First-principles data

the aqueous cleavage of the Si-O bond of Si(CH3)3-OSiH3 (a cluster model of a low-k organosilicate) by water (helped by F⁻), 3 further explicit waters, etchant at 1 mol/L, direct path with no adduct by LC-ωPBE-D3(BJ)/SMD//B3LYP-D4 (remark: this method missed its lab check) => ΔG‡(25 °C, largest rise from reactants or any earlier minimum) 119.4 kJ/mol, log10(k_Eyring/s⁻¹) per bond at 25 °C with 1 mol/L etchant -8.1
aqueous cleavage of the Si-N bond of Si(NH2)2-NH in the ring Si(NH2)2NH(SiH2NH) (a cluster model of silicon nitride) by HF with H3O⁺, 3 additional explicit water molecules, 1 M preassociated etchant, alternative associative pathway, not the lowest path found by ωB97M-V/C-PCM//B3LYP-D4 (remark: this method missed its lab check; ωB97M-V's Si-N barriers are far below those from measured etch rates) => ΔG‡(25 °C, largest rise from reactants or any earlier minimum) 26.3 kJ/mol
hydrolysis of Si(OH)3–OSiH3 (a cluster mimicking SiO2) at the Si–O bond promoted by H2SO4(aq), 3 extra explicit H2O, [preassociated etchant] = 1 M, associative mechanism by LC-ωPBE-D3(BJ)/SMD//B3LYP-D4 (remark: this method missed its lab check) => ΔG‡(25 °C, largest rise from reactants or any earlier minimum) 74.8 kJ/mol, decadic logarithm of the Eyring–Polanyi rate per bond in s⁻¹ at 25 °C with the pre-formed etchant complex at 1 mol dm⁻³ -0.3
reaction Si(OH)2F-OSiH3 + HF + CH3COOH (aq, Si-O cleavage, SiO2 cluster model), 3 extra explicit H2O, [preassociated etchant] = 1 M, associative mechanism by ωB97M-V/C-PCM//B3LYP-D4 (remark: this method missed its lab check) => ΔG‡(25 °C, largest rise from reactants or any earlier minimum) 51.5 kJ/mol, decadic logarithm of the Eyring–Polanyi rate per bond in s⁻¹ at 25 °C with the pre-formed etchant complex at 1 mol dm⁻³ 3.8
aqueous Si-O scission with H3PO4 as the etching species (Si(OH)3-OSiF3 cluster for SiO2), 3 additional explicit water molecules, 1 M etchant, associative mechanism by ωB97M-V/C-PCM//B3LYP-D4 (remark: this method missed its lab check) => ΔG‡(25 °C, largest rise from reactants or any earlier minimum) 67.3 kJ/mol, log10(k_Eyring/s⁻¹) per bond at 25 °C with 1 mol/L etchant 1.0
Si–C bond cleavage in the SiC or SiCO cluster model Si(OH)3-CH2SiH3 by OH⁻ in aqueous solution, no further explicit waters, etchant at 1 mol/L, associative path by LC-ωPBE-D3(BJ)/SMD//B3LYP-D4 (remark: this method missed its lab check; with so few waters the separated reactants lie too high, so the etchant seems too reactive) => ΔG‡(25 °C, largest rise from reactants or any earlier minimum) 95.2 kJ/mol, log10(k_Eyring/s⁻¹) per bond at 25 °C with 1 mol/L etchant -3.9
aqueous-phase scission of the tin–oxygen bond in Sn(OH)3-OSn(OH)3 (a molecular model for SnO2) by the OH⁻ ion, 1 further explicit water, etchant at 1 mol/L, hydrolysis by r²SCAN-D4/SMD//B3LYP-D4 (remark: this method missed its lab check; the metal has fewer neighbors than in many solids, so may react far more easily than its film; the metal may hold too few waters; with so few waters the separated reactants lie too high, so the etchant seems too reactive; ωB97M-V's barriers on metals are below measured ones; forms with a further bridge, which can be much lower, were left out) => ΔG‡(25 °C, largest rise from reactants or any earlier minimum) 44.0 kJ/mol, log10(k_Eyring/s⁻¹) per bond at 25 °C with 1 mol/L etchant 5.1
hydrolytic cleavage of the Si–N bond of SiF2-NH in the cyclic silicon nitride cluster SiF2NH(SiH2NH)2 by aqueous acid (H3O⁺), 3 additional explicit water molecules, 1 M etchant, associative mechanism by LC-ωPBE-D3(BJ)/SMD//B3LYP-D4 (remark: this method missed its lab check; ωB97M-V's Si-N barriers are far below those from measured etch rates) => ΔG‡(25 °C, largest rise from reactants or any earlier minimum) 60.3 kJ/mol, log10(k_Eyring/s⁻¹) per bond at 25 °C with 1 mol/L etchant 2.2
the aqueous cleavage of the Ga-N bond of GaCl2(H2O)-NH2 (a cluster model of GaN) by HCl, 3 further explicit waters, etchant at 1 mol/L, its parts already together, a path on which the metal first binds the new group by LC-ωPBE-D3(BJ)/SMD//B3LYP-D4 (remark: this method missed its lab check; the metal has fewer neighbors than in many solids, so may react far more easily than its film; the metal may hold too few waters; ωB97M-V's barriers on metals are below measured ones) => ΔG‡(25 °C, largest rise from reactants or any earlier minimum) 54.3 kJ/mol, decadic logarithm of the Eyring–Polanyi rate per bond in s⁻¹ at 25 °C with the pre-formed etchant complex at 1 mol dm⁻³ 3.3
hydrolytic Si–N scission by the acid H3O⁺(aq) in a Si(NH2)2(OH)-NH2 cluster representing silicon nitride, 3 additional explicit water molecules, 1 M etchant, associative mechanism by PBE0-D3(BJ)/SMD//B3LYP-D4 (remark: this method missed its lab check; ωB97M-V's Si-N barriers are far below those from measured etch rates) => ΔG‡(25 °C, largest rise from reactants or any earlier minimum) 33.8 kJ/mol, log10(k_Eyring/s⁻¹) per bond at 25 °C with 1 mol/L etchant 6.9
SiH(GeH3)F-H + OH⁻ (aqueous Si-H cleavage, SiGe cluster model), extra explicit waters: 3, etchant: 1 M, mechanism: associative, path: alternative to the lowest found by ωB97M-V/C-PCM//B3LYP-D4 (remark: this method missed its lab check; rough, as a constrained structure stands in for a saddle) => ΔG‡(25 °C, largest rise from reactants or any earlier minimum) 57.4 kJ/mol
aqueous Si-O scission with H2SO4 as the etching species (SiF3-OSiH3 cluster for SiO2), 3 extra explicit H2O, [preassociated etchant] = 1 M, associative mechanism by PBE0-D3(BJ)/SMD//B3LYP-D4 (remark: this method missed its lab check) => ΔG‡(25 °C, largest rise from reactants or any earlier minimum) 68.4 kJ/mol, decadic logarithm of the Eyring–Polanyi rate per bond in s⁻¹ at 25 °C with the pre-formed etchant complex at 1 mol dm⁻³ 0.8
hydrolysis of the Si–N bond in the silicon nitride cluster model Si(NHSiH3)2(NH2)-NHSiH3 by water in aqueous solution, extra explicit H2O: 3, medium: pure water, mechanism: associative by r²SCAN-D4/SMD//B3LYP-D4 (remark: this method missed its lab check; ωB97M-V's Si-N barriers are far below those from measured etch rates) => ΔG‡(25 °C, largest rise from reactants or any earlier minimum) 74.7 kJ/mol, log10 of the Eyring rate constant per bond (s⁻¹) in pure water at 25 °C -0.3
Si–C bond scission in SiF3-CH3, a molecular model of low-k organosilicate glass, via acidic hydrolysis with H3O⁺ in water, 2 additional explicit water molecules, 1 M etchant, associative mechanism by DLPNO-CCSD(T)/CBS//B3LYP-D4 plus ωB97M-V/SMD solvation (remark: this method missed its lab check; probably too high, as the hydronium must stay beside the bond) => ΔG‡(25 °C, largest rise from reactants or any earlier minimum) 198.8 kJ/mol, log10(k_Eyring/s⁻¹) per bond at 25 °C with 1 mol/L etchant -22.0
cleavage of the Si–Si bond in the Si cluster model Si(SiH3)2F-SiH3 by HF in water, 3 additional explicit water molecules, 1 M etchant, associative mechanism by LC-ωPBE-D3(BJ)/SMD//B3LYP-D4 (remark: this method missed its lab check; the vibrations don't confirm a saddle) => ΔG‡(25 °C, largest rise from reactants or any earlier minimum) 104.5 kJ/mol, log10(k_Eyring/s⁻¹) per bond at 25 °C with 1 mol/L etchant -5.5
aqueous Si-O scission with H3PO4 as the etching species (SiF3-OSi(OH)2F cluster for SiO2), 3 additional explicit water molecules, 1 M etchant, associative mechanism by ωB97M-V/SMD//B3LYP-D4 (remark: this method missed its lab check) => ΔG‡(25 °C, largest rise from reactants or any earlier minimum) 37.9 kJ/mol, log10(k_Eyring/s⁻¹) per bond at 25 °C with 1 mol/L etchant 6.2, dilute-limit log k at 25 °C (k = second-order Eyring rate constant per bond in M⁻¹ s⁻¹) 6.4
aqueous oxidation of the Si-Si bond of SiH-Si under the dimer of a nine-atom cage cut from Si(100) and capped with H (a cluster model of silicon) by H2O2, 1 M etchant, +3 explicit H2O, multi-step oxidation by r²SCAN-D4/SMD//B3LYP-D4 (remark: this method missed its lab check) => ΔG‡(25 °C, largest rise from reactants or any earlier minimum) 79.0 kJ/mol, log10(k_Eyring/s⁻¹) per bond at 25 °C with 1 mol/L etchant -1.0
aqueous cleavage of the Si-O bond of Si(CH(CH3)2)(OH)2-OSiH3 (a cluster model of a low-k film or a silane's monolayer) by F⁻, 3 additional explicit water molecules, 1 M etchant, associative mechanism by r²SCAN-D4/SMD//B3LYP-D4 (remark: this method missed its lab check) => ΔG‡(25 °C, largest rise from reactants or any earlier minimum) 63.7 kJ/mol, log10(k_Eyring/s⁻¹) per bond at 25 °C with 1 mol/L etchant 1.6
hydrolysis of Si(OH)2F–OSiH3 (a cluster mimicking SiO2) at the Si–O bond promoted by H3PO4(aq), 3 additional explicit water molecules, 1 M etchant, associative mechanism by LC-ωPBE-D3(BJ)/SMD//B3LYP-D4 (remark: this method missed its lab check) => ΔG‡(25 °C, largest rise from reactants or any earlier minimum) 52.8 kJ/mol, log10(k_Eyring/s⁻¹) per bond at 25 °C with 1 mol/L etchant 3.6
the aqueous cleavage of the Ge-Cl bond of Ge(OH)3-Cl by acid hydrolysis with H3O⁺, 3 further explicit waters, etchant at 1 mol/L, an alternative to the lowest path found, associative path by PBE0-D3(BJ)/SMD//B3LYP-D4 (remark: this method missed its lab check; probably too high, as the hydronium must stay beside the bond) => ΔG‡(25 °C, largest rise from reactants or any earlier minimum) 79.4 kJ/mol
the aqueous oxidation of the Si-H bond of SiH(SiH3)2-H (a cluster model of silicon) by HO2⁻, 3 further explicit waters, etchant at 1 mol/L, multistep oxidation by ωB97M-V/C-PCM//B3LYP-D4 (remark: this method missed its lab check; probably too high, as this functional overestimates saddles with a long O-O bond) => ΔG‡(25 °C, largest rise from reactants or any earlier minimum) 78.6 kJ/mol, log10(k_Eyring/s⁻¹) per bond at 25 °C with 1 mol/L etchant -1.0
hydrolysis of the Si–N bond in the silicon nitride cluster model Si(NH2)2F-NHSiH3 by water in aqueous solution, extra explicit H2O: 4, medium: pure water, mechanism: associative by ωB97M-V/C-PCM//B3LYP-D4 (remark: this method missed its lab check; ωB97M-V's Si-N barriers are far below those from measured etch rates) => ΔG‡(25 °C, largest rise from reactants or any earlier minimum) 63.2 kJ/mol, log10 of the Eyring rate constant per bond (s⁻¹) in pure water at 25 °C 1.7
oxidative attack of H2O2 on the Si–Ge bond of the SiH2(OH)–GeH3 cluster model of SiGe in water, 1 M etchant, +3 explicit H2O, multi-step oxidation by LC-ωPBE-D3(BJ)/SMD//B3LYP-D4 (remark: this method missed its lab check; ωB97M-V's barriers for Ge and SiGe are far above those from measured etch rates) => ΔG‡(25 °C, largest rise from reactants or any earlier minimum) 108.4 kJ/mol, log10(k_Eyring/s⁻¹) per bond at 25 °C with 1 mol/L etchant -6.2
the aqueous cleavage of the B-O bond of [B(OH)2(OOH)-OH]⁻ by H2O2 (keeping its O-O bond), 3 further explicit waters, etchant at 1 mol/L, an alternative to the lowest path found, dissociative path by DLPNO-CCSD(T)/CBS//B3LYP-D4 plus ωB97M-V/SMD solvation (remark: this method missed its lab check) => ΔG‡(25 °C, largest rise from reactants or any earlier minimum) 76.9 kJ/mol
Si–Si scission by HF(aq) in SiH3-SiH3 (Si cluster model), 3 additional explicit water molecules, 1 M etchant, associative mechanism by DLPNO-CCSD(T)/CBS//B3LYP-D4 plus ωB97M-V/SMD solvation (remark: this method missed its lab check) => ΔG‡(25 °C, largest rise from reactants or any earlier minimum) 124.0 kJ/mol, log10(k_Eyring/s⁻¹) per bond at 25 °C with 1 mol/L etchant -8.9
aqueous cleavage of the Si-O bond of Si(OH)-O at a bridgehead of the cage Si(OSiH2O)3SiH (a cluster model of SiO2) by HF with H3O⁺, 3 additional explicit water molecules, 1 M preassociated etchant, alternative associative pathway, not the lowest path found by ωB97M-V/C-PCM//B3LYP-D4 (remark: this method missed its lab check) => ΔG‡(25 °C, largest rise from reactants or any earlier minimum) 78.6 kJ/mol
Ta-N bond breaking by aqueous H3PO4 etchant on surface-oxidized Ta nitride (surface cluster model TaO(OH)2-NHTaO(OH)2), pathway with the entering group first bound to the metal, at 1 M etchant with 3 more explicit waters by r²SCAN-D4/SMD//B3LYP-D4 (remark: this method missed its lab check; the metal has fewer neighbors than in many solids, so may react far more easily than its film; the metal may hold too few waters; ωB97M-V's barriers on metals are below measured ones; forms with a further bridge, which can be much lower, were left out) => Gibbs free energy barrier at 25 °C (largest rise from the reactants or any preceding minimum, including off-path minima) 66.0 kJ/mol, log10(k_Eyring/s⁻¹) per bond at 25 °C with 1 mol/L etchant 1.2
aqueous Si-Ge scission with NH3 as the etching species (Si(GeH3)(OH)2-GeH3 cluster for SiGe), 3 additional explicit water molecules, 1 M etchant, associative mechanism by PBE0-D3(BJ)/SMD//B3LYP-D4 (remark: this method missed its lab check; ωB97M-V's barriers for Ge and SiGe are far above those from measured etch rates) => ΔG‡(25 °C, largest rise from reactants or any earlier minimum) 71.2 kJ/mol, log10(k_Eyring/s⁻¹) per bond at 25 °C with 1 mol/L etchant 0.3
oxidative attack of H2O2 on the In–As bond of the In(OH)2(H2O)–AsH2 cluster model of InAs in water, 1 M etchant, +3 explicit H2O, multi-step oxidation by LC-ωPBE-D3(BJ)/SMD//B3LYP-D4 (remark: this method missed its lab check; B3LYP-D4 and ωB97M-V disagree, so the saddle may be misplaced; the metal has fewer neighbors than in many solids, so may react far more easily than its film; the metal may hold too few waters; ωB97M-V's barriers on metals are below measured ones) => ΔG‡(25 °C, largest rise from reactants or any earlier minimum) 143.6 kJ/mol, log10(k_Eyring/s⁻¹) per bond at 25 °C with 1 mol/L etchant -12.4
the aqueous cleavage of the Si-N bond of Si(NH2)2F-NHSiH3 (a cluster model of silicon nitride) by HF2⁻, no further explicit waters, etchant at 1 mol/L, associative path by PBE0-D3(BJ)/SMD//B3LYP-D4 (remark: this method missed its lab check; probably overstates the barrier, as another protonated group would leave first; with so few waters the separated reactants lie too high, so the etchant seems too reactive; ωB97M-V's Si-N barriers are far below those from measured etch rates) => Gibbs free energy barrier at 25 °C (largest rise from the reactants or any preceding minimum, including off-path minima) 56.3 kJ/mol, log10(k_Eyring/s⁻¹) per bond at 25 °C with 1 mol/L etchant 2.9
aqueous-phase scission of the silicon–oxygen bond in Si(OH)2F-OSi(OH)3 (a molecular model for SiO2) by the OH⁻ ion, 6 additional explicit water molecules, 1 M etchant, associative mechanism by PBE0-D3(BJ)/SMD//B3LYP-D4 (remark: this method missed its lab check) => ΔG‡(25 °C, largest rise from reactants or any earlier minimum) 49.5 kJ/mol, log10(k_Eyring/s⁻¹) per bond at 25 °C with 1 mol/L etchant 4.1
the aqueous oxidation of the Si-Si bond of SiH-Si at a corner of a ten-atom cage cut from silicon and capped with H, as on a (111) face (a cluster model of silicon) by peracetic acid, 3 further explicit waters, etchant at 1 mol/L, one-step oxidation by LC-ωPBE-D3(BJ)/SMD//B3LYP-D4 (remark: this method missed its lab check) => ΔG‡(25 °C, largest rise from reactants or any earlier minimum) 142.5 kJ/mol, log10(k_Eyring/s⁻¹) per bond at 25 °C with 1 mol/L etchant -12.2